Formula & System & Functional & Remark & Result \\
\hline
a-SiO$_2$ slab with 4.1 surface OH per nm² & reaction O-H* + MoO2Cl2 → O-MoO2Cl* + HCl at a full inhibitor layer of dichlorodimethylsilane (bound by SiMe2Cl2 + H* → SiC2H6Cl* + HCl; 2.8 per nm²), at a gas pressure of 10 Pa, in a 1.45 nm² simulation cell & transition-state theory on optB88-vdW//r²SCAN+rVV10 & not checked against measurements; one patch of a glass that a learned potential made; the slab has a lower form; with estimated vibrations & log10 of the net rate per site in s⁻¹, ignoring competing reactions (250 °C) -4.2; log10 of the net rate per site in s⁻¹, ignoring competing reactions (400 °C) -3.4; log10 of the net rate per site in s⁻¹, ignoring competing reactions (550 °C) -2.9 \\
Cu$_2$O(100) with 5.6 bridging OH/nm² (model of native copper oxide) & reaction Si(nPr)(OMe)3 → Si(nPr)(OMe)2* + OMe* (Si(nPr)(OMe)3 = trimethoxy(propyl)silane), at a gas pressure of 10 Pa, in a 1.43 nm² simulation cell & transition-state theory on rev-vdW-DF2//r²SCAN+rVV10 & this method missed its lab check on sticking probabilities; a lower path may exist; a product has no bond to the surface, and might desorb; the product can fall back, so it assumes a further step that takes 1 s; with estimated vibrations & log10 of the net rate per site in s⁻¹, ignoring competing reactions (150 °C) -8.4; log10 of the net rate per site in s⁻¹, ignoring competing reactions (250 °C) -8.2; log10 of the net rate per site in s⁻¹, ignoring competing reactions (350 °C) -9.6; log10 of the net rate per site in s⁻¹, ignoring competing reactions (450 °C) -10.7 \\
a-HfO$_2$ slab with 6.7 surface OH per nm² & reaction OH* + pyrrole → NC4H4* + H2O, at a gas pressure of 10 Pa, in a 1.19 nm² simulation cell & transition-state theory on r²SCAN+rVV10 & this method missed its lab check on sticking probabilities; an approximate top, which may be no true saddle; one patch of a glass that a learned potential made & log10 of the net rate per site in s⁻¹, ignoring competing reactions (150 °C) -3.3; log10 of the net rate per site in s⁻¹, ignoring competing reactions (250 °C) -2.0; log10 of the net rate per site in s⁻¹, ignoring competing reactions (350 °C) -1.0; log10 of the net rate per site in s⁻¹, ignoring competing reactions (450 °C) -0.3 \\
clean (110) surface of tungsten & reaction [C4H10O3P]H* + MoOCl4 → [C4H10O3P]MoOCl3* + HCl at a full inhibitor layer of butylphosphonic acid (bound by BuPO3H2 → PC4H10O3* + ½ H2; 5.4 per nm²), at a gas pressure of 10 Pa, in a 1.48 nm² simulation cell & transition-state theory on rev-vdW-DF2//r²SCAN+rVV10 & not checked against measurements; each molecule is taken to wait as the bound ion; from a constrained structure, not a true saddle; its electronic state is in doubt; the adsorbed precursor is ionized, so this holds only at about one per cell; the final products' energy is unknown; with estimated vibrations & log10 of the net rate per site in s⁻¹, ignoring competing reactions (250 °C) -20.3; log10 of the net rate per site in s⁻¹, ignoring competing reactions (400 °C) -13.2; log10 of the net rate per site in s⁻¹, ignoring competing reactions (550 °C) -10.1 \\